First-principles data

| Compound | Symmetry | Case | Functional | Remark | Result |
|---|---|---|---|---|---|
| C<sub>2</sub>H<sub>6</sub> adsorbate on Mo(321) | - | - | detailed balance with unit sticking on optB88-vdW//rev-vdW-DF2 | the same calculation in rev-vdW-DF2 missed its lab check on binding energies | log10 of the desorption rate constant in s⁻¹ (200 °C) 10.8; log10 of the desorption rate constant in s⁻¹ (300 °C) 11.4; log10 of the desorption rate constant in s⁻¹ (400 °C) 11.8 |
| gas-phase reaction CH3CHCCCH2 → CH3CCCCH + H2 | - | - | transition-state theory on PBE0-D3(BJ) with Lindemann falloff | the same calculation in ωB97M-V missed its lab check on main-group rates | log10 of the rate constant in s⁻¹ (300 °C, in 100 Pa of N2) -18.0 |
| aqueous Si-O scission with OH⁻ as the etching species (SiF<sub>3</sub>-OSi(OH)F<sub>2</sub> cluster for SiO<sub>2</sub>) | - | 3 further explicit waters, etchant at 1 mol/L, associative path | ωB97M-V/SMD//B3LYP-D4 | this method missed its lab check | Gibbs energy barrier at 25 °C (largest rise from the reactants or any minimum reached first) 61.5 kJ/mol; log10 of the Eyring rate per bond in s⁻¹ (25 °C, 1 mol/L of etchant) 2.0 |
| acac* + NH<sub>3</sub>* → Hacac* + NH<sub>2</sub>* on Ru(0001) | - | Hacac: acetylacetone (enol), acac: acetylacetonate | harmonic transition-state theory on r²SCAN+rVV10//rev-vdW-DF2 | the same calculation in rev-vdW-DF2 missed its lab check on barriers; a lower minimum lies just before the saddle | log10 of the forward rate constant in s⁻¹ (200 °C, per site at unit coverages) 1.2; log10 of the forward rate constant in s⁻¹ (300 °C, per site at unit coverages) 3.1; log10 of the forward rate constant in s⁻¹ (400 °C, per site at unit coverages) 4.4 |
| gas-phase dissociation HfCp(NH2)3 → Hf(NH2)3 + Cp | - | - | PBE0-D3(BJ)//ωB97X-D3(BJ) | not checked against measurements | bond dissociation energy at 0 K 4.20 eV |
| gaseous CoF(CO)2 | - | name: dicarbonylfluorocobalt | ωB97M-V//ωB97X-D3(BJ) | not checked against measurements; unsure, as CCSD(T) disagrees; spin-contaminated | adiabatic electron affinity 1.41 eV |
| product complex of the gas-phase reaction Hf(CH3)2Cp2 + HOSiH2OSiH2OH → Hf(OSiH2OSiH2OH)(CH3)2Cp + CpH | - | singlet; second reactant: a molecular model of a pair of neighbouring silanols; surface modeled: silica | PBE0-D3(BJ)//ωB97X-D3(BJ) | not checked against measurements | enthalpy at 298 K relative to the separated reactants -45.7 kJ/mol |
| Si3Ge (P-4m2) with B on 2.08% of the Ge sites (2.5×10²⁰ cm⁻³) | - | ordered alloy, periodic array of neutral dopants, at the undoped r2SCAN lattice, no spin-orbit coupling | r2SCAN | the same calculation in HSE06 missed its lab check | optical effective mass along c (undoped host with as many holes in rigid bands) 0.314 m_e; optical effective mass perpendicular to c (undoped host with as many holes in rigid bands) 0.319 m_e |
| NH<sub>2</sub>/NH-terminated amorphous Si<sub>3</sub>N<sub>4</sub> (4.3 NH<sub>2</sub>/nm², 4.3 NH/nm²) | - | methoxo(methyl)bis(methylcyclopentadienyl)hafnium adsorbed on a full inhibitor layer of acetic acid (bound by AcOH + NH2* → C2H3O2* + NH3; 4.3 per nm²), less one molecule per cell,, 1.16 nm² cell | rev-vdW-DF2//r²SCAN+rVV10 | not checked against measurements; one patch of a glass that a learned potential made; the slab has a lower form | molecular adsorption energy (negative if bound) -0.95 eV |
| isolated neutral Cd–Ba atom pair | - | lowest electronic state found | scalar-relativistic r²SCAN | - | energy of the next electron configuration found above the lowest (3 Å apart) 0.36 eV; energy of the next electron configuration found above the lowest (3.25 Å apart) 0.05 eV; energy of the next electron configuration found above the lowest (3.5 Å apart) 0.11 eV |
| a free-standing (11-20) film of 10 cation layers cut from wurtzite (P63mc) AlN | - | with 1 HCl taken up on each face per 27 Å² cell | one-shot HSE06 on r²SCAN+rVV10 orbitals and geometries | not checked against measurements; sensitive to the arrangement of H; the k-mesh can miss a band edge | electron affinity (from the bulk band edge, mean of both faces) 2.67 eV |
| Si-I | - | (Ga<sub>Si</sub>–V<sub>Si</sub>) defect complex, charge 0, spin 1/2, about Cs symmetry, nucleus: Ga with 3 Si at 2.37 to 2.38 Å, part of the defect, 4.06 Å from the atom with the most spin | HSE06 | - | net spin on the atom (in its Voronoi cell) 0.002 electrons; net d spin on the atom (in its PAW sphere) 0.002 electrons |
| hydroxylated (0001) surface of α-Al<sub>2</sub>O<sub>3</sub> with a bridging OH density of 15.3 nm⁻² | - | I atom (bonded to Ti; accepting 2 H bonds from O; one of 4 alike) of intact adsorbed TiI4, coverage 0.73 per nm² | r²SCAN+rVV10 | - | bond length I-Ti 2.84 Å; shortest hydrogen-bond length from H to its acceptor (accepted from O) 2.60 Å; height above the adsorbate-free surface's top heavy atom 2.9 Å |
| single Re atom on unsupported single-vacancy (SV) graphene, one C removed and the 3 vacancy-edge atoms exchanged for N | - | where it lands | r²SCAN+rVV10 | - | Bader charge of Re 1.18 e; Hirshfeld moment of Re 0.96 μB; net spin moment 1.15 μB; shortest Re-N distance 1.89 Å |
| gas-phase reaction SiCl3OCH(CH2N(CH3)2)(CH3) → CH3N(CH3)CH2C(CH3)O + SiHCl3 | - | - | optB88-vdW//PBE0-D3(BJ) | not checked against measurements | reaction enthalpy at 298 K 163.0 kJ/mol |
| the aqueous reaction HF + Si(OH)3(NH2) → NH3 + SiF(OH)3 | - | undissociated molecules at 1 mol/L in pure water, no explicit solvent | ωB97M-V/C-PCM//B3LYP-D4 | checked against only a few measurements | Gibbs energy of reaction at 25 °C -81.8 kJ/mol |
| adsorbed atomic Lu on Al/Lu-terminated Al<sub>3</sub>Lu(100) (L1_2 structure) | - | ideal cut, lowest-energy termination | r2SCAN | not checked against measurements; uses lower magnetic states in which it wasn't relaxed | effective formation energy (against the bulk, stoichiometric crystal at 300 °C) 2.92 eV |
| hexagonal Ti<sub>5</sub>Si<sub>3</sub> | P6<sub>3</sub>/mcm | Cl<sub>Si</sub> defect | RPBE | not checked against measurements | formation energy relative to that of Cl's most stable site (extreme Ti-rich limit, where a native defect costs no energy) 0.31 eV; formation energy relative to that of Cl's most stable site (extreme Si-rich limit, where a native defect costs no energy) 2.69 eV; formation energy relative to that of Cl's most stable site (chemical potentials midway between their two extremes) 1.50 eV |
| Ru substituting for Al at the Σ5 (210)[001] symmetric tilt grain boundary in L12 Al3Sc | - | one solute atom per 1.12 nm² | PBEsol | not checked against measurements | Rice-Wang change in the work of separation per solute atom (negative if embrittling) (solute at its most stable site on either fracture surface) 0.80 eV |
| B-Ta<sub>2</sub>O<sub>5</sub> | - | Hf<sub>Ta</sub> defect | HSE06 | - | distance from the Hf atom to its nearest neighbour, O (charge +1) 1.94 Å; displacement of the Hf atom from the lattice site (charge +1) 0.26 Å; distance from the Hf atom to its nearest neighbour, O (charge -1) 1.95 Å; displacement of the Hf atom from the lattice site (charge -1) 0.03 Å |
| a Ga dangling bond (backed by three As) near the interface of HfO2 on GaAs(110) | - | 1.0 Å into the GaAs from interface 2, the lower (110) face of GaAs against HfO2, total charge 0, reaction: Ga• + H2 → Ga-H + H | HISS + transition-state theory with a kT/h prefactor | one path at one site in one model; the released atom ends up bonded, not free; not checked against measurements | log10 of the zero-point-corrected forward rate per second (at 125 °C) 5.3; log10 of the zero-point-corrected forward rate per second (at 400 °C) 8.7; log10 of the zero-point-corrected reverse rate per second (at 125 °C) 3.2; log10 of the zero-point-corrected reverse rate per second (at 400 °C) 7.4 |
| hydroxylated anatase TiO<sub>2</sub>(001) with a terminal OH coverage of 4.7 per nm², in which 4.7 OH per nm² have been replaced by F | - | 1.28 nm² cell | r²SCAN+rVV10 | from a provisional projection | mean ICOHP of the intact back bonds to O before the modification (surface Ti bonded to 1 F of the added atoms) -4.46 eV; mean ICOHP of the intact back bonds to O after the modification (surface Ti bonded to 1 F of the added atoms) -4.32 eV |
| isolated neutral Sr–Pt atom pair | - | lowest electronic state found, head-on collision, by centre-of-mass energy | scalar-relativistic Hartree-Fock | not checked against measurements | distance of closest approach (at 300 eV) 0.955 Å; distance of closest approach (at 1000 eV) 0.713 Å; distance of closest approach (at 3000 eV) 0.521 Å |
| amorphous InGaZnO<sub>4</sub> quenched at 3 K/ps | - | Ga atom (with a share of the trapped electrons; neighbours O at 1.84, 1.93 and 2.00 Å; nearest metal Zn at 2.55 Å; 1.54 Å from the defect) at an O vacancy (charge 0; the missing O was bonded to 2 Ga and 2 Zn; nearest metals Ga at 1.5 Å, Zn at 1.8 Å, Zn at 1.9 Å, Ga at 2.4 Å and Zn at 3.5 Å) | LAK ΔSCF on r²SCAN geometries | not checked against measurements; a learned potential made the glass | core-level Ga 2p binding-energy shift (relative to its element's mean in the defect-free film) -0.31 eV |
| gas-phase dissociation HfPh(OMe)3⁻ → Hf(OMe)3 + Ph⁻ | - | - | ωB97M-V//ωB97X-D3(BJ) | not checked against measurements; the ion is at best metastable | dissociation energy at 0 K 2.32 eV |
| Hf(OEt)4 adsorbed on hydroxylated monoclinic ZrO2(-111), with 4.5 bridging OH per nm² | - | coverage 0.56 per nm², intact | r²SCAN+rVV10 | a bond of the surface opens | deformation energy of the surface 1.41 eV; deformation energy of the adsorbate 2.23 eV; interaction energy of the deformed adsorbate and surface -7.90 eV; nonlocal dispersion term of the adsorption energy -0.99 eV |
| elementary step Ir(CH<sub>2</sub>CHCH<sub>2</sub>)(CO)<sub>3</sub>* + * → Ir(CH<sub>2</sub>CCH<sub>2</sub>)(CO)<sub>3</sub>* + H* on Ir(111) | - | - | optB88-vdW//rev-vdW-DF2 | the same calculation in rev-vdW-DF2 missed its lab check; a bond is so stretched that an adsorbate may be little more than its pieces; a ligand is bound by another atom than usual; the barrier may be far too high, as the path may not begin at the reactant's lowest pose; it probably has a faster way to split | activation barrier from the adsorbed reactant 0.51 eV |
| amorphous SiO<sub>2</sub> film surface with an areal OH density of 4.1/nm² | - | reaction O-H* + HfCp(NMe2)3 → O-Hf(C5H5)(NMe2)2* + HNMe2 (HfCp(NMe2)3 = (cyclopentadienyl)tris(dimethylamido)hafnium) at a full inhibitor layer of butyl(dimethylamino)dimethylsilane (bound by SiMe2(nBu)(NMe2) + H* → SiC6H15* + C2H7N; 2.1 per nm²), 1.45 nm² cell, gas at 10 Pa | transition-state theory on HSE06-D3(BJ)//r²SCAN+rVV10 | not checked against measurements; a spectator ligand has slipped on or left its metal; an unconfirmed saddle; one patch of a glass that a learned potential made; the separated products may be too high; the slab has a lower form; with estimated vibrations | log10 of the net rate per site in s⁻¹, ignoring competing reactions (150 °C) -7.5; log10 of the net rate per site in s⁻¹, ignoring competing reactions (250 °C) -6.9; log10 of the net rate per site in s⁻¹, ignoring competing reactions (350 °C) -6.5 |
| am-Ga<sub>2</sub>O<sub>3</sub> | - | Ga atom (bonded to 5 O; 3.47 Å from the defect) at an O vacancy holding one H (charge +1; as H on metal; the missing O was bonded to 4 Ga; nearest metals Ga at 1.8 Å, Ga at 2.1 Å, Ga at 2.2 Å, Ga at 2.3 Å and Ga at 3.4 Å) | r2SCAN | not checked against measurements; a learned potential made the glass; without the cell's charged background, about 0.2 eV higher per unit of positive charge; with the core hole its sign may differ | initial-state Ga 1s binding-energy shift (relative to its element's mean in the defect-free film) 0.11 eV; initial-state Ga 1s binding-energy shift (relative to the same atom without the defect) 0.01 eV |
| hexagonal MoC | P-6m2 | Cu<sub>i</sub> defect | RPBE on r²SCAN geometries | not checked against measurements | solution energy (against bulk Cu) 5.91 eV |
| fluorinated rutile GeO2(110), with 5.6 terminal F and 5.6 bridging F per nm² | - | etch step *GeF2 + HCl(g) → *GeF2-Cl + H (on 1 O) (HCl splitting its H-Cl bond), at a site with one Ge that starts bonded to O at 1.84, O at 1.84, O at 1.86, O at 1.86, F at 1.92 and F at 1.92 Å, 1.07 nm² cell | r²SCAN+rVV10 | sensitive to the slab's thickness | highest occupied level of the slab (before the step, relative to vacuum) -9.76 eV; lowest unoccupied level of the slab (before the step, relative to vacuum) -7.01 eV; change in the cell's outward dipole (at the transition state, from the surface before the step) -0.04 e Å |
| the gas-phase dissociative ionization e⁻ + TaO2Br → TaO2⁺ + Br + 2 e⁻ | - | - | CCSD(T)//ωB97X-D3(BJ) | not checked against measurements | thermochemical threshold energy at 0 K 12.46 eV |